compound & case & functional & remark & result \\
\hline
elementary step CHCCHCC* → CCCHCC* + H* at the Al/Rh-terminated (110) surface of RhAl & - & r²SCAN+rVV10//rev-vdW-DF2 & the same calculation in rev-vdW-DF2 missed its lab check & transition-state energy relative to the adsorbed reactant 1.08 eV \\
gaseous GeH2Cl2⁻ & doublet, anion of: dichlorogermane & ωB97X-D3(BJ) & - & zero point energy (ZPE) 0.448 eV; min. harmonic vib. freq. 102 cm^-1; highest harmonic frequency 2079 cm^-1 \\
free-standing monolayer 1T-SnSe2 & - & G₀W₀@r²SCAN & - & computed band gap 2.19 eV \\
gas-phase reaction InH2(NEt2) → InH(NEt2) + H & - & a collision-limit estimate on CCSD(T)//PBE0-D3(BJ) & not checked against measurements & upper bound on log10(k∞/s⁻¹) at 200 °C -16.5; upper bound on log10(k∞/s⁻¹) at 300 °C -10.7; upper bound on log10(k∞/s⁻¹) at 400 °C -6.6 \\